DFT results

Within optPBE-vdW, InSn (space group P4/mmm, No. 123) (under uniaxial strain of +2% in the [100] direction, other dimensions fixed) is found to have a lowest optical phonon at the zone centre (negative if imaginary) of 21.46 cm⁻¹.
ordered Hf₀.₅Zr₀.₅Mo (space group Fm3̄m, No. 225) (cell parameters taken from HfTaMo₂) was studied in hybrid DFT (HSE06), where its mean Fermi velocity equals 5.402 10⁵ m/s.
Within HSE06+D3(BJ), BaSr₃Te₂Br₄ (space group Pm, No. 6) is found to have a formation energy of -2.33 eV/atom.
ordered HgSe₀.₇₅S₀.₂₅ (space group Amm2, No. 38) (under uniaxial strain of -4.5% in the [010] direction, other dimensions fixed) was studied in DFT (r2SCAN), where its computed band gap equals 0.00 eV.
TiCrSi₃C₅ (space group P3m1, No. 156) was studied in hybrid DFT (HSE06), where its magnetic moment equals 0.20 μB/atom.
Within hybrid DFT (HSE06), Rb₂TeO₃ (space group P321, No. 150) ((0001) biaxial strain, ε = +1.5%) is found to have a strain normal to the (0001) plane of -0.872 %.
Within DFT (LDA), AgAuC2N2S2 (space group Pmn21) (remark: doubtful: it includes the strain energy of another functional's geometry) is found to have an energy of mixing from AgCNS and AuCNS in the Pnnm structure of 11.85 meV/atom.
Hg₂Mg₂STe₂Se (space group Amm2, No. 38) was studied in DFT (r2SCAN), where its lowest optical phonon at the zone centre (negative if imaginary) equals 21.16 cm⁻¹.